First-principles data

BEEF-vdW on rev-vdW-DF2 geometries gives an ordered monolayer of the alkyne C10H18 (R-C≡CH → RCC* + ½ H2, R = octyl) on adsorbate-free Rh(111) surface (areal density 4.6 nm⁻², 2-molecule supercell) (remark: this kind of calculation missed its lab check; such changes were mostly too negative) a change in work function on coating of -1.28 eV.
rev-vdW-DF2 gives parallel-stacked bilayer GaSe in the AbbA BccB configuration (strain: -4% biaxial, stacking order: bottom → top, anions: uppercase) (remark: not checked against measurements) an electrostatic potential step (vacuum above minus below) of -21.7 mV, an interlayer shear mode of rigid layers of 12.0 cm-1, an interlayer breathing mode of rigid layers of 24.0 cm-1 and a mean electrostatic potential at the upper layer's atoms minus the lower's of -21.4 mV.
HSE06 gives a Si atom (bonded to 1 H at 1.61 Å and 3 Si at 2.33 to 2.38 Å; bonded to the added H; 2.2 Å into the Si from the interface) at B on Si's site with added H (charge 0; 3.5 Å into the Si from the interface) in a stack of SiO2 on Si(001) (remark: one small model of the interface) an intrinsic-atomic-orbital (IAO) charge of Si (ground state) of 0.17 e.
LAK on r²SCAN geometries predicts that wurtzite CdS, space group P6₃mc (No. 186), doped with In at 1.39% of the Cd sites (2.8×10^20 cm^-3) (neutral dopants in a periodic supercell, lattice constants fixed at the undoped r2SCAN+rVV10 values, without SOC) (remark: not checked against measurements) has a band velocity relative to the undoped band's (corrected for the array's band folding, at the Fermi surface) of 0.97, a spectral weight kept by the unfolded band (at the Fermi surface) of 92 %, a share of the band on In (at the Fermi surface) of 6.0 % and a share of the band on the replaced atom before doping (at the Fermi surface) of 0.7 %.
HISS predicts that the Ca-vacancy pair (Ca_Ga–Va_Ga) in monoclinic gallium sesquioxide (on the 4-fold O-coordinated Ga site (mean Ga–O 1.84 Å) and the 6-fold O-coordinated Ga site (mean Ga–O 2.00 Å), magnetic moment 2 μB in the +2 charge state and 1 μB in the +1 state, metastable configuration for charges +2 and +1) (remark: one charge is never the lowest (negative U); the same atoms are lower as another defect; may be a broken-symmetry spin state; the carrier's state changes on the way, so the curve is extrapolated; the carrier changes its orbital on the way; such barriers missed their lab check, and real ones can be far lower) has a Marcus capture barrier (electron capture at charge +2) of 2.26 eV.
r²SCAN predicts that an O vacancy with added H and F near the interface of monoclinic HfO2(001) on amorphous SiO2 (defect depth 0.2 Å from interface 1, host m-HfO2) (remark: one site in one model; a lower electronic state wasn't relaxed; not checked against measurements) has a binding energy (positive if bound) relative to a free H atom and a free F atom (charge -2 before and after) of 9.13 eV.
LAK with a full core hole on r²SCAN geometries gives an O atom (neighbours Zn at 1.90 Å (which has 4 O), Zn at 1.92 Å (4 O), Zn at 1.93 Å (4 O)) in amorphous gallium-zinc oxide (1:2 Ga:Zn) (pristine, quenched model 7, 1 eV broadening, energies calibrated against the measured ZnO peak) (remark: not checked against measurements; a learned potential made the glass) a peak cross-section of the O K-edge absorption (1st of 3 peaks) of 0.79 Mb, a peak cross-section of the O K-edge absorption (2nd of 3 peaks) of 0.88 Mb and a peak cross-section of the O K-edge absorption (3rd of 3 peaks) of 0.62 Mb.
DD-r²SCAN + one-dimensional multiphonon theory with HSE06 coupling predicts that Bi replacing Y (Bi_Y) in cubic yttrium sesquioxide (6-coordinate Y site, mean Y–O bond length 2.28 Å, spin-only moments 1 μB (charge -1) and 0 μB (charge -2), charge -2 in a higher-lying local minimum) (remark: one charge is never the lowest (negative U); such values missed their lab check badly, and real capture can be far faster) has a direct multiphonon capture cross-section at 300 K (electron capture at charge -1) of 5.9e-17 cm².
r²SCAN predicts that one additional B atom incorporated in an amorphous Ti37Al27C36 matrix (in one cell, at the most stable site, with nearby atoms C 1.53, C 1.68, Ti 2.23, Ti 2.32, Ti 2.38, Ti 2.40, Ti 2.41, Ti 2.54, Ti 2.66 Å away, without zero-point energy) (remark: not checked against measurements; a most stable site has a host atom moved to another place, and a lower one may have been missed; a learned potential made the glass) has a solution energy at the most stable site (per atom, from α-rhombohedral B) of -0.86 eV.
LAK with a full core hole on r²SCAN geometries predicts that an O atom (neighbours Ga at 1.84 Å (which has 4 O), Ga at 1.85 Å (5 O), Ga at 1.95 Å (5 O)) in amorphous indium-gallium oxide (1:5 In:Ga) (pristine, quenched model 2, 1 eV broadening, energies calibrated against the measured ZnO peak) (remark: such values missed their lab check; a learned potential made the glass) has an onset of the O K-edge absorption (where the cross-section reaches 0.25 Mb) of 532.93 eV, a centroid of the O K-edge absorption (over 528 to 548 eV) of 538.97 eV, a peak energy of the O K-edge absorption (1st of 3 peaks) of 534.8 eV, a peak energy of the O K-edge absorption (2nd of 3 peaks) of 537.4 eV and a peak energy of the O K-edge absorption (3rd of 3 peaks) of 542.1 eV.
transition-state theory with Eckart tunneling on ωB97M-V//ωB97X-D3(BJ) predicts that the gas-phase ligand exchange TaH(CH3)2Cl2 + AlH3 → TaH2(CH3)Cl2 + AlH2(CH3) (remark: not checked against measurements; overstated, as the saddle lies below the reactants) has a log10 of the reaction probability per collision (100 °C, high-pressure limit) of -0.4, a log10 of the reaction probability per collision (200 °C, high-pressure limit) of -1.2, a log10 of the reaction probability per collision (300 °C, high-pressure limit) of -1.8 and a log10 of the reaction probability per collision (400 °C, high-pressure limit) of -2.3.
HSE06 predicts that Cl on O's site next to Zn on Al's site in alpha-Al2O3 in R-3c (in its lowest form at each charge) (remark: not checked against measurements) has a change in formation energy at a hydrostatic volume change of -1.5% (charge 0) of 392 meV, a change in formation energy at a hydrostatic volume change of +1.5% (charge 0) of -384 meV, a change in formation energy at -2% biaxial strain in the (001) plane (charge 0) of 851 meV, a change in formation energy at +2% biaxial strain in the (001) plane (charge 0) of -823 meV, a change in formation energy at -1% strain under uniaxial stress along [100] in the most favourable orientation (charge 0) of 126 meV and a change in formation energy at +1% strain under uniaxial stress along [100] in the most favourable orientation (charge 0) of -160 meV.